Simulation summary

crystal	symmetry	system	theory	electron affinity [eV]
potassium lanthanum sulfide (KLaS₂)	R-3m, rhombohedral	(11-20)-oriented surface, slab thickness = 6.4 Å	r2SCAN	2.01